SnS2 (space group No. 166) by rVV10 → lattice parameter along the a axis 3.741 Å, unit-cell parameter c 52.63 Å, ρ 4.284 g/cm³, average nearest-neighbor distance 2.624 Å [expt.: a = 3.647, c = 53.118 Å (18R); SnS2 (berndtite, P-3m1): density 4.5 g/cm³ (synthetic)]
ZnSb2Se (space group No. 160) by r²SCAN+D3(BJ) → lattice parameter along the a axis 4.063 Å, unit-cell parameter c 24.01 Å, ρ 5.628 g/cm³, average nearest-neighbor distance 2.622 Å, mean interatomic distance between selenium and its 3 nearest neighbouring atoms 2.431 Å